Calculated properties

| formula | symmetry | case | theory | remark | smallest-magnitude principal value of the ¹¹B hyperfine tensor [MHz] | boron-11 HFC principal value (second largest in magnitude) [MHz] | principal ¹¹B hyperfine coupling constant with the largest absolute value [MHz] | core contribution to A_iso(¹¹B) [MHz] |
|---|---|---|---|---|---|---|---|---|
| BN (boron nitride) | F-43m, cubic | vacancy-silicon pair (VN–SiB), charge +1, spin 1/2, about Cs symmetry, nucleus: B with 4 N at 1.54 to 1.57 Å, 2.54 Å from the atom with the most spin, mean of 2 alike | HSE06 | in a test radical the isotropic part was over 25% off the all-electron value | 4.46 | 4.63 | 7.17 | 0.05 |